* gas-phase reaction Co(Me-amd)3 → Co(Me-amd)2 + Me-amd, Me-amd: N,N'-dimethylacetamidinato: ωB97M-V//PBE0-D3(BJ) (remark: not checked against measurements; the functionals disagree widely; a ground state's spin is unsure) Gibbs energy of reaction at 700 K and 1 bar 2 kJ/mol